Computed values

hexagonal N2 Si1 Ti3 (10-10) surface in P63/mmc by r²SCAN → E_surf 1.63 J/m2
orthorhombic Cs1 O3 Ta1 in Pbcm by r²SCAN → K_0 22 GPa
monoclinic Ru2 Sc2 Tm3 in C2/c by r²SCAN (remark: 4f moments left out) → magnetic moment per atom 0.00 μB per atom
orthorhombic As3 Se2 Ta10 in Cmme by r²SCAN → formation energy per atom -0.47 eV per atom
monoclinic O5 Sb2 in C2/c by r²SCAN+rVV10 → density 6.73 g/cm^3, cohesive energy 4.33 eV per atom [expt.: density 6.7 g/cm³, cohesive energy 4.2 eV per atom]
rhombohedral B8 In6 Mg1 O24 Ti1 in R-3 by r²SCAN → K_0 167 GPa
hexagonal Al2 Ga1 Rh1 in P63/mmc by r²SCAN → mean atomic volume 15.3 Å^3/atom
trigonal N31 Ti30 in P3m1 by r²SCAN → mean atomic volume 9.5 Å^3/atom
monoclinic C5 N1 Zr6 in C2/m by r²SCAN → magnetic moment per atom 0.00 μB per atom
monoclinic B2 Na2 O10 Te1 Y2 in P21/c by r²SCAN → shear modulus G 47 GPa, Young's modulus 124 GPa
orthorhombic K1 Se4 Zr2 in Cmcm by r²SCAN+rVV10 → shear modulus G 32 GPa, Young's modulus 81 GPa
In4ZrS8 in R3m by r²SCAN+rVV10 → K_0 58 GPa